At the r2SCAN+rVV10 level, a free-standing (001) film of 6 cation layers cut from monoclinic (P21/c) HfO2 (2×1 cell, bare, doped with 1 La for Hf and 1 F for O per 53 Å² cell, dopants in the second cation layer) (remark: not checked against measurements; includes a lasting rearrangement of the host) shows a solution energy of lanthanum for host + hexagonal La<sub>2</sub>O<sub>3</sub> + HF → La-doped host + monoclinic HfO<sub>2</sub> + H<sub>2</sub>O of -0.398 eV per La and a change in E<sub>vac</sub>(dopant side) − E<sub>vac</sub>(far side) due to doping of 0.23 eV.